We ran WC on the neutral Te vacancy (V_Te) (site 1 of 3) in a sheet of WMoSeTe3 (36-atom cell, from the pure elements) (remark: doubtful: it includes the strain energy of another functional's geometry) and found that its formation energy is 2.72 eV.

We ran HSE on the (010) surface plane of MoBiO4 in Pnc2, no. 30 (8.1 Å film) and found that its computed band gap is 1.24 eV.

We ran BLYP on the (100) surface plane of LaCoBN in P4/nmm, no. 129 (16.6 Å film) and found that its density of states within about 0.2 eV of the Fermi level is 0.263 states/eV per atom.

When W-site Zr (Zr_W) in V6WGe in Pm-3, no. 200 (1 in 4) is calculated with PET-OMat-S (machine-learned potential), the substitution energy is 1.27 eV.

When the (010) surface plane of RhBi2 in P2_1/c, no. 14 (10.2 Å film) is calculated with HSE, the density of states within about 0.2 eV of the Fermi level is 0.334 states/eV per atom.

When Fe-site Mn (Mn_Fe) (next to 4 Co and 4 Fe) in inverse Heusler Fe2CoGe (1 in 16) is calculated with r²SCAN, the density of states within about 0.4 eV of the Fermi level is 0.644 states/eV per atom, the spin polarisation near the Fermi level is -33.34 %, the net spin moment of the cell is 46.66 μB and the largest spin moment on one atom is 3.119 μB.

When Mg3Se2S in Cm is calculated with SevenNet-0 (machine-learned potential), the shear modulus (Hill average) is 17.31 GPa, the Young's modulus (Hill average) is 46.36 GPa, the elastic constant C11 is 75.44 GPa, the elastic constant C12 is 35.80 GPa, the elastic constant C13 is 30.41 GPa and the elastic constant C33 is 88.74 GPa.

We ran r²SCAN on a neutral Ga interstitial (Ga_i) in Sr2IrGa2 in C2/m, no. 12 (30-atom cell) and found that its largest shift of a host atom is 0.511 Å.

When La4Pt2AuPb in Pmm2, no. 25 is calculated with HSE12s, the density of states within about 0.4 eV of the Fermi level is 0.657 states/eV per atom.

We ran r²SCAN on In-site Pd (Pd_In) in orthorhombic indium monosulfide (1 in 16) (remark: doubtful: it relaxed to a cell whose proportions differ from the given one's by over 8%) and found that its net spin moment of the cell is 1 μB and its largest spin moment on one atom is 0.504 μB.

We ran B1WC on Rb-site Ba (Ba_Rb) in Rb2LiAlH6 in Fm-3m, no. 225 (1 in 8) (remark: doubtful) and found that its net spin moment of the cell is 0.500 μB and its largest spin moment on one atom is 0.023 μB.

When the (100) surface plane of Fr4RbBr5 in Immm, no. 71 (5.1 Å film) is calculated with HSEsol, the electron affinity is 1.38 eV.

When a nanosheet of TaNi2Te2 in Pnma, no. 62 (1 layer) is calculated with HSE06+D3(BJ), the computed band gap is 0.00 eV.

We ran DFT-LDA on TiRh3Au5 in Imm2 (remark: doubtful: it includes the strain energy of another functional's geometry) and found that its energy of mixing from TiRh8 and TiAu8 in the I4/mmm structure is 22.23 meV/atom.

We ran PET-OMat-S (machine-learned potential) on neutral S on the Mo site (S_Mo) in TiMo2TaS8 in P-6m2, no. 187 (36-atom cell, from the pure elements) (remark: doubtful: it includes the strain energy of another functional's geometry) and found that its formation energy is 5.38 eV.

When the (100) surface of MoCo8 in I4/mmm (14.9 Å film) is calculated with GGA-PBEsol, the mean distance to the nearest neighbour is 2.402 Å, the distance between the film's outermost nuclei is 13.49 Å and the shortest distance between two atoms is 2.313 Å.

We ran r2SCAN+D3(BJ) on O-site N (N_O) (next to 2 Al and 1 Pt) in PtAlO4 in I4_1md, no. 109 (1 in 16) and found that its density of states within about 0.4 eV of the Fermi level is 0.406 states/eV per atom.

When neutral Pd on the La site (Pd_La) in La2Ir3PdAl4 in P-4m2, no. 115 (40-atom cell, from the pure elements) is calculated with r²SCAN, the formation energy is 2.60 eV.

When Mg-site Ag (Ag_Mg) in Ca2MgZn4Ge3 in P-4m2, no. 115 (1 in 4) is calculated with DFT-LDA (remark: doubtful: it includes the strain energy of another functional's geometry), the substitution energy is 0.15 eV.

We ran DFT-LDA on Ti4Pd4Zn in I4/mmm, no. 139 (remark: doubtful: it includes the strain energy of another functional's geometry) and found that its formation energy is -0.48 eV/atom.

We ran PET-MAD-S 1.6 (machine-learned potential) on Ga3Al5As6Sb2 in R3m, no. 160 and found that its elastic constant C44 is 32.75 GPa, its Poisson's ratio (Hill average) is 0.252 and its Vickers hardness (empirical estimate) is 5.489 GPa.

When RhPd8 in I4/mmm, no. 139 is calculated with v2-sregTM, the density of states within about 0.4 eV of the Fermi level is 1.763 states/eV per atom.

When Co-site Ir (Ir_Co) (next to 8 Co, 2 Nb and 2 W) in TiNbWCo9 in Amm2, no. 38 (1 in 18) is calculated with r²SCAN, the lattice constant a is 3.593 Å, the lattice constant b is 5.071 Å, the lattice constant c is 15.23 Å, the mean distance from the doped site to its 12 nearest neighbours is 2.580 Å and the change in volume per atom is 1.935 %.

We ran BLYP on the (001) surface plane of Hf2NiC in Cmcm, no. 63 (10.1 Å film) and found that its density of states within about 0.2 eV of the Fermi level is 0.638 states/eV per atom.

We ran PET-MAD-S 1.6 (machine-learned potential) on the neutral Sn vacancy (V_Sn) (site 1 of 4) in Sn4Ge4SeTe7 in P1, no. 1 (32-atom cell, from the pure elements) and found that its formation energy is 0.24 eV.

When the (010) surface plane of CeSi (cerium monosilicide) in Pnma, no. 62 (5.8 Å film) is calculated with GGA-PBEsol, the surface energy is 1.22 J/m2.

When the (010) surface plane of Ga2PSb in C2/m, no. 12 (7.3 Å film) is calculated with HISS (remark: doubtful: it includes the strain energy of another functional's geometry), the surface energy is 0.53 J/m2.

We ran DFT-LDA on the (101) surface of Cu2PSe4 in I-42m (14.5 Å film) and found that its work function is 5.38 eV.

We ran HSEsol on the (001) surface of Ag3TeS3 in P21/m (8.1 Å film) and found that its density of states within about 0.2 eV of the Fermi level is 0.221 states/eV per atom.

When Te-site Se (Se_Te) in Zr6CuTe2 in P31m, no. 157 (1 in 12) is calculated with HSE, the density of states within about 0.4 eV of the Fermi level is 0.460 states/eV per atom.

We ran HISS+SOC on wolframite-type gallium tantalate and found that its computed smallest direct gap is 6.263 eV.

When the neutral Ge vacancy (V_Ge) in Rh2Ga2Ge in P-3m1, no. 164 (30-atom cell, from the pure elements) is calculated with PET-MAD-S 1.6 (machine-learned potential), the formation energy is 1.66 eV.